Within r2SCAN meta-GGA, the strontium aluminum germanide Sr₃Al₂Ge₂ (Immm) is found to have a current spin polarization P (majority minus minority) of 0.0 %. Experimentally, WAl4 (Cm) has a density of 6.04 g/cm³ (X-ray). intermetallic WAl₄ (Cm) was studied in r2SCAN meta-GGA, where its D_calc equals 6.12 g/cm³, its energy above the convex hull of competing phases equals 34 meV per atom, its cohesion energy equals 4.62 eV/atom and its DOS at the Fermi level equals 0.33 per eV per atom. intermetallic Lu₃MgRu₂ (P4/mmm) was studied in r2SCAN meta-GGA, where its mean atomic volume equals 21.0 Å³ per atom. Within HSE06 hybrid DFT, CdOHF (Pmn2₁) is found to have a calculated VBM–CBM gap of 3.75 eV.